Simulation summary

Ta6VMo5C2N6 (space group Cm), far pair by r²SCAN → shortest distance between the two V atoms 6.524 Å
Zr$_4$Ti$_7$VMo$_4$ (space group C2/m), dopants on mutually distant sites by r²SCAN (remark: doubtful: the cells may differ in a second way, such as a distortion that only some of them made, so their differences needn't come from the stated change) → shortest distance between the two V atoms 4.594 Å
VIn$_7$Se$_8$ (space group Cm), dopants on mutually distant sites by r2SCAN+D3(BJ) → shortest distance between the two V atoms 5.341 Å
VIn$_{15}$ (space group C2), dopants on mutually distant sites by r²SCAN → shortest distance between the two V atoms 5.604 Å